First-principles data

Within DFT-r2SCAN, monoclinic AmPbF7 (P21) is found to have a magnetic moment of 0.00 μB per atom.

Within r2SCAN+U+rVV10, monoclinic NiAg5Cl12 (C2/m) is found to have a magnetic moment of 0.06 μB per atom.

tetragonal MnVTiN (I4mm) was studied in DFT-r2SCAN, where its magnetic moment equals 0.17 μB per atom.

Within DFT-r2SCAN, Ba2ThTcO6 (Fm-3m) is found to have a magnetic moment of 0.00 μB per atom.

Within DFT-r2SCAN, tetragonal AuPt4Pd5 (P4/mmm) is found to have a magnetic moment of 0.24 μB per atom.

Within r2SCAN+U, tetragonal NpCs2I5Br (I4mm) is found to have a magnetic moment of 0.00 μB per atom.

AgVS2 (P63/mmc) was studied in DFT-r2SCAN, where its magnetic moment equals 0.00 μB per atom.

MgV4S8 (R-3m) was studied in DFT-r2SCAN, where its magnetic moment equals 0.00 μB per atom.

Within r2SCAN+rVV10, rhombohedral VSb3Se8 (R-3m) is found to have a magnetic moment of 0.16 μB per atom.

tetragonal InMnCu2Se4 (I-42m) was studied in DFT-r2SCAN, where its magnetic moment equals 0.50 μB per atom.

CaMnO3 (I4/mmm) was studied in r2SCAN+U, where its magnetic moment equals 0.00 μB per atom.

Within DFT-r2SCAN, hexagonal In3Mn2Hf3 (P-62m) is found to have a magnetic moment of 0.61 μB per atom.

tetragonal ZnPt5Ti4 (P4/mmm) was studied in DFT-r2SCAN, where its magnetic moment equals 0.00 μB per atom.

Cs2Cu2P6O18·8H2O (P-1) was studied in r2SCAN+U, where its magnetic moment equals 0.02 μB per atom.

monoclinic Pt5Ni7 (C2/m) was studied in DFT-r2SCAN, where its magnetic moment equals 0.65 μB per atom.

Within DFT-r2SCAN, orthorhombic NpBPO (Pmc21) is found to have a magnetic moment of 0.00 μB per atom.

monoclinic C4H8Cl2NpO3 (C2/c) was studied in r2SCAN+rVV10, where its magnetic moment equals 0.00 μB per atom.

TiNb2AuN (P4/mmm) was studied in DFT-r2SCAN, where its magnetic moment equals 0.00 μB per atom.

Within DFT-r2SCAN, FeCo6Ge (P-6m2) is found to have a magnetic moment of 1.59 μB per atom.

rhombohedral CoFeLa2 (R3m) was studied in r2SCAN+rVV10, where its magnetic moment equals 0.84 μB per atom.

Within r2SCAN+rVV10, orthorhombic InBa4N (Cmcm) is found to have a magnetic moment of 0.02 μB per atom.

Within r2SCAN+rVV10, NaFeS2 (C2/m) is found to have a magnetic moment of 0.00 μB per atom.

Within r2SCAN+U, triclinic Co3O2F4 (P-1) is found to have a magnetic moment of 0.11 μB per atom.

cubic InNbCo2 (Fm-3m) was studied in DFT-r2SCAN, where its magnetic moment equals 0.50 μB per atom.

tetragonal Al4FeMn3 (P4/mmm) was studied in DFT-r2SCAN, where its magnetic moment equals 0.07 μB per atom.

Within DFT-r2SCAN, Ti4Co2Pt3 (P-3m1) is found to have a magnetic moment of 0.41 μB per atom.

Within DFT-r2SCAN, tetragonal AlPt6Co (P4/mmm) is found to have a magnetic moment of 0.44 μB per atom.

Within DFT-r2SCAN, rhombohedral RhCr2C (R3m) is found to have a magnetic moment of 0.00 μB per atom.

Within DFT-r2SCAN, monoclinic Ti4RhS8 (C2/m) is found to have a magnetic moment of 0.04 μB per atom.

Within r2SCAN+U, monoclinic Li2VCO7P (P21) is found to have a magnetic moment of 0.17 μB per atom.

Within r2SCAN+U+rVV10, TlCuVCl5 (C2/c) is found to have a magnetic moment of 0.25 μB per atom.

tetragonal Ga2Rh4CrSc (P4/mmm) was studied in DFT-r2SCAN, where its magnetic moment equals 0.00 μB per atom.